Task: estimate the LAK on r2SCAN geometries result for an In atom (bonded to 6 O; 3.76 Å from the defect) at interstitial H (charge +1; as a hydroxyl; nearest metals In at 2.4 Å, Zn at 2.5 Å, In at 2.6 Å, Zn at 2.9 Å and In at 3.2 Å) in amorphous indium zinc oxide with an atomic In:Zn ratio of 5:1 (remark: such values missed their lab check, which had only other elements; a learned potential made the glass).
Answer: indium-115 quadrupolar coupling C_Q -212 MHz

Task: estimate the r2SCAN+rVV10 result for the reaction H(surface) + 1/2 Br2(g) → Br(surface) + 1/2 H2(g) on Br-exchanged Si(110):H (one H per top Si atom) with 7.2 H per nm² converted to Br (1.25 nm² cell) (remark: this method missed its lab check on metals; a rebuilt layer, which a real surface needn't reach).
Answer: cumulative average reaction energy up to this coverage, starting from zero -1.24 eV

Q: What does LAK + Landauer transport give for the Σ19 (532)[-111] symmetric tilt grain boundary in fcc Ag (remark: the same calculation in r2SCAN missed its lab check)?
A: The resistance–area product (RA) is 0.173 fΩ m², the R̄ is 13.2 % and the Landauer conductance per unit cross-sectional area is 0.7611 ×10¹⁵ S/m².

Task: estimate the DLPNO-CCSD(T)/CBS//B3LYP-D4 plus ωB97M-V/SMD solvation with no outer waters result for the reaction [In(H2O)6]³⁺ + CH5N ⇌ [In(CH5N)(H2O)5]³⁺ + H2O in aqueous solution (ligand, in any protonation state: methylamine) (remark: the same calculation in ωB97M-V/SMD missed its lab check; the method's mean absolute error on like measurements is 9.5 log units).
Answer: log10 of the association constant at 25 °C 7.2